We ran r²SCAN on Ge3Si13 (space group P1) and found that its nearest neighbours (Si–Si) is 2.35 Å and its nearest neighbours (Ge–Si) is 2.38 Å.